First-principles data

BiMg2MnO6 in Cmcm by r2SCAN+U -> mean Mn spin magnetic moment including the spin polarization it induces 2 μB
Pb2Ni(PO4)2 in #14 by r2SCAN+U -> mean Ni spin magnetic moment including the spin polarization it induces 2 μB
kanonaite (MnAlSiO5) by r2SCAN+U -> mean Mn spin magnetic moment including the spin polarization it induces 4 μB
La2Fe2Sn2C in C2/m by r2SCAN -> mean Fe spin magnetic moment including the spin polarization it induces 2.28 μB
Ta2Fe in #164 by r2SCAN (remark: With all its spins parallel, the crystal lies 11 meV per spin above this order in r2SCAN, which is far more than in the model. So its spins don't follow the model, and none of these values can be relied on) -> mean Fe spin magnetic moment including the spin polarization it induces 1.21 μB
Bi2ZnRhO6 in R3 by r2SCAN -> mean Rh spin magnetic moment including the spin polarization it induces 0.96 μB
MnCr2Se3S in #8 by r2SCAN -> mean Mn spin magnetic moment including the spin polarization it induces 5 μB
KNa2MnBr6 in P1 by r2SCAN+U+rVV10 -> mean Mn spin magnetic moment including the spin polarization it induces 4 μB